Calculated properties

## SnNbS4 (space group Cmmm, #65)
MACE-MPA-0 (machine-learned potential) results
cell volume per atom: 22.5 A^3/atom